DFT results

r2SCAN+rVV10 run on amorphous C82H18 at 2.378 g/cm³ (remark: a learned potential made the glass; this method failed its lab check; its conductivities tend to be low) finished: κ_AF at 600 K = 2.46 W m-1 K-1
DFT-r2SCAN run on amorphous Mg64Si36 oxynitride with 17% N (remark: a learned potential made the glass) finished: ΔE_f = -2.559 eV per atom
r2SCAN+rVV10 run on Al0.56Hf0.44O1.72 glass (remark: a learned potential made the glass; this method failed its lab check; its conductivities tend to be low) finished: k_AF (T = 300 K) = 0.949 W m-1 K-1, α(300 K) = 0.374 mm²/s
DFT-r2SCAN run on amorphous HfO2, Ag on Hf's site, mean over sites (remark: the same calculation in HSE06 failed its lab check; a learned potential made the glass) finished: (-1/0) thermodynamic transition level above the valence band edge = 0.52 eV, (-2/-1) thermodynamic transition level above the valence band edge = 1.22 eV, (-3/-2) thermodynamic transition level above the valence band edge = 1.76 eV
r2SCAN+rVV10 run on La0.92Hf0.08O1.54 glass (remark: a learned potential made the glass) finished: constant-volume specific heat (harmonic approximation, 100 K) = 0.170 J g⁻¹ K⁻¹, constant-volume specific heat (harmonic approximation, 150 K) = 0.237 J g⁻¹ K⁻¹, constant-volume specific heat (harmonic approximation, 200 K) = 0.280 J g⁻¹ K⁻¹, constant-volume specific heat (harmonic approximation, 250 K) = 0.307 J g⁻¹ K⁻¹, constant-volume specific heat (harmonic approximation, 300 K) = 0.326 J g⁻¹ K⁻¹, constant-volume specific heat (harmonic approximation, 400 K) = 0.347 J g⁻¹ K⁻¹
DFT-r2SCAN run on non-crystalline Zr-Co (20 at.% Co, balance Zr) (remark: a learned potential made the glass) finished: constant-volume specific heat (harmonic approximation, 100 K) = 0.215 J g⁻¹ K⁻¹, constant-volume specific heat (harmonic approximation, 150 K) = 0.254 J g⁻¹ K⁻¹, constant-volume specific heat (harmonic approximation, 200 K) = 0.270 J g⁻¹ K⁻¹, constant-volume specific heat (harmonic approximation, 250 K) = 0.278 J g⁻¹ K⁻¹, constant-volume specific heat (harmonic approximation, 300 K) = 0.283 J g⁻¹ K⁻¹, constant-volume specific heat (harmonic approximation, 400 K) = 0.288 J g⁻¹ K⁻¹
r2SCAN+rVV10 run on Ge0.48S0.37Se0.15 glass (remark: a learned potential made the glass) finished: dielectric constant (electronic part) = 9.69, static permittivity ε_s = 19.2
r2SCAN+rVV10 run on Ge0.34Se0.3Te0.26S0.1 glass (remark: a learned potential made the glass; this method failed its lab check; its conductivities tend to be low) finished: k_AF (T = 300 K) = 0.143 W m-1 K-1, α(300 K) = 0.112 mm²/s
r2SCAN with HSE06's shift run on Zn0.57In0.24Hf0.14Al0.05O1.28 glass (remark: a learned potential made the glass) finished: refractive index (633 nm) = 2.016
DFT-HSE06 run on O-Si glass (33.3 at.% Si, balance O), Pd substituting for Si (Pd_Si), mean value for the sites sampled (remark: this method failed its lab check; a learned potential made the glass; HSE06 spreads holes too much in silica) finished: effective correlation energy U_eff at q = 0 = 2.08 eV, effective correlation energy U_eff at q = -1 = 2.28 eV
DFT-r2SCAN run on non-crystalline W0.78Al0.22 (remark: a learned potential made the glass) finished: density (d) = 15.457 g/cc, mean coordination number = 12.648, average bond length = 2.850 angstrom, energy of formation = 0.277 eV per atom
DFT-HSE06 run on O-W glass (25 at.% W, balance O), holes trapped by the film itself (remark: this method failed its lab check; a learned potential made the glass) finished: site-to-site standard deviation of the ε(+2/+1) transition level relative to the valence band maximum = 0.32 eV, site-to-site standard deviation of the ε(+1/0) transition level relative to the valence band maximum = 0.10 eV, site-to-site standard deviation of the ε(+2/0) transition level relative to the valence band maximum = 0.19 eV